Simulation summary

Calculations on potassium magnesium chloride (KMgCl<sub>3</sub>) (Pnma) with r²SCAN yield a shortest Mg–Cl distance of 2.51 Å and a shortest K–Cl distance of 3.14 Å. Calculations on the Sc-Mg-Cu compound ScMgCu (P-62m) with r²SCAN yield a CIE 1976 lightness of 84, a CIELAB a* (+ red, − green) of -2, a yellowness (b*) of 10 and a C* (CIELAB color) of 10.